DFT results

Cu4Al (I4/m, no. 87), face: (1 2 0), element: Al by r2SCAN => (120) surface energy (lowest-energy termination) 1.81 J m-2